Calculations on an intermediate of the gas-phase ligand exchange TaH(CH3)2Cl2 + AlH3 → TaH2(CH3)Cl2 + AlH2(CH3) (singlet, with both the old and the new bonds) with PW6B95-D3(BJ)//ωB97X-D3(BJ) (remark: not checked against measurements) yield a relative enthalpy ΔH at 298 K (isolated reactants taken as zero) of -100.5 kJ/mol.
With ωB97M-V/C-PCM//B3LYP-D4, we obtain for the reaction H2O + Sn(OH)3(OSnF2(OH)) → SnF2(OH)2 + Sn(OH)4 in aqueous solution (solutes in molecular (undissociated) form, 1 M in pure water, implicit solvation only) (remark: checked against only a few measurements) a Gibbs free energy of reaction at 25 °C of -11.8 kJ/mol.
Calculations on C-doped AlN (P63mc, 2.78% of Al sites substituted, 1.3×10²¹ cm⁻³) (neutral dopants in periodic images, cell of undoped host at r2SCAN, C_s, no SOC) with LAK on r2SCAN geometries (remark: not checked against measurements) yield a computed band centre of the majority-spin C p impurity band in the band gap above the VBM of 2.75 eV, a computed bottom of the majority-spin C p level in the gap above the valence band edge of 2.67 eV, a computed top of the spin-majority C p states within the gap relative to the valence band maximum of 2.79 eV, an electron occupancy of the spin-up (majority) C p level in the gap of 100 % and a C site projection of the spin-majority C p-derived gap state of 50 %.
With transition-state theory on HSE06-D3(BJ)//r2SCAN+rVV10, we obtain for the reaction OH* + H2O2 → OOH* + H2O (surface group's replacement) on hydroxylated anatase TiO2(001), with 4.7 terminal OH per nm² (1.28 nm² cell) (remark: not checked against measurements; a higher saddle may lie on the way; the products lie above the transition state) a log10(k/s⁻¹) from the adsorbed state at 300 °C of 5.6 and a log10(k/s⁻¹) from the adsorbed state at 400 °C of 6.7.
Calculations on the etch step F2(g) → 2 F (together on a further Ge), with the surface's Ge-Ge parted (the first reaction of F2 near the Ge-Ge dimer bond of (*Ge)2(*GeH)GeF) on hydrogen-passivated Ge(100)-2×1 surface with one hydrogen atom on each dimer atom (1.28 nm² slab model) with HSE06-D3(BJ)//r2SCAN+rVV10 (remark: not checked against measurements) yield a relative energy of the product (separated reactants = 0) of -3.76 eV.
With LAK on r2SCAN geometries, we obtain for a Zn atom (bonded to 4 O; 3.32 Å from the defect) at an O vacancy (charge 0; the missing O was bonded to 1 In and 3 Zn; nearest metals Zn at 1.6 Å, Zn at 2.1 Å, Zn at 2.3 Å, In at 2.6 Å and Zn at 3.3 Å) in a-InZnO (In:Zn = 1:5) (remark: such values missed their lab check; a learned potential made the glass) a ⁶⁷Zn quadrupolar coupling constant C_Q of 21.0 MHz.
Calculations on the band of the O-H stretch of OH bonded to Ga (one mode per cell) at the reacting site after the step O-H* + SiMe3(NMe2) → O-SiMe3* + HNMe2 on a-InGaZnO4 (6.9 OH/nm²) (A_cell = 1.2 nm²) with r2SCAN+rVV10 (remark: one small patch, and a learned potential made the glass; the product may have lower forms) yield a mean bond length ⟨r⟩ of the stretching bonds of 0.963 angstrom and a Cartesian harmonic force constant k coupling the two atoms along their bond of 49.8 eV/Å².
With r2SCAN+rVV10 on r2SCAN geometries, we obtain for an extra Ge atom in amorphous Zr2Al2O7 (charge +3, Fermi level at mid-gap, mean over cells' lowest sites) (remark: not checked against measurements; a learned potential made the glass) a solution energy relative to bulk Ge of 1.92 eV and a solution energy relative to a free germanium atom of -2.14 eV.